{"compound": "Cu2FeF6", "space_group": "P21/c", "method": "r2SCAN+U", "G-modulus [GPa]": 24.4, "modulus of elasticity in tension [GPa]": 63.5, "ν": 0.30, "theoretical density [g/cm³]": 4.46, "B [GPa]": 45.1, "universal anisotropic index": 1.2}
{"compound": "Ti2RuB2", "space_group": "P4/mbm, No. 127", "method": "DFT (r2SCAN)", "G-modulus [GPa]": 199, "modulus of elasticity in tension [GPa]": 473, "ν": 0.19, "theoretical density [g/cm³]": 6.67, "B [GPa]": 252, "universal anisotropic index": 0.07}
{"compound": "C9H11NOS", "space_group": "P-1, No. 2", "method": "r2SCAN+rVV10", "G-modulus [GPa]": 5.3, "modulus of elasticity in tension [GPa]": 13.8, "ν": 0.30, "theoretical density [g/cm³]": 1.41, "B [GPa]": 10.7, "universal anisotropic index": 3.2}
{"compound": "Y2CuZn4Al3", "space_group": "P-4m2, No. 115", "method": "DFT (r2SCAN)", "G-modulus [GPa]": 43.1, "modulus of elasticity in tension [GPa]": 111, "ν": 0.29, "theoretical density [g/cm³]": 5.41, "B [GPa]": 86.7, "universal anisotropic index": 0.29}
{"compound": "Sr2PtSnO6", "space_group": "P21/c, No. 14", "method": "DFT (r2SCAN)", "G-modulus [GPa]": 71.1, "modulus of elasticity in tension [GPa]": 187, "ν": 0.32, "theoretical density [g/cm³]": 7.57, "B [GPa]": 168, "universal anisotropic index": 0.18}
{"compound": "Ag2MnAlS4", "space_group": "I-4, No. 82", "method": "DFT (r2SCAN)", "G-modulus [GPa]": 13.6, "modulus of elasticity in tension [GPa]": 38.2, "ν": 0.40, "theoretical density [g/cm³]": 4.11, "B [GPa]": 65.9, "universal anisotropic index": 1.1}
{"compound": "Ba3ScRhO6", "space_group": "R-3c", "method": "DFT (r2SCAN)", "G-modulus [GPa]": 56.1, "modulus of elasticity in tension [GPa]": 145, "ν": 0.29, "theoretical density [g/cm³]": 6.44, "B [GPa]": 115, "universal anisotropic index": 0.33}
{"compound": "HfNb15", "space_group": "Pm-3m, No. 221", "method": "DFT (r2SCAN)", "G-modulus [GPa]": 23.1, "modulus of elasticity in tension [GPa]": 66.4, "ν": 0.43, "theoretical density [g/cm³]": 8.93, "B [GPa]": 168, "universal anisotropic index": 3.0}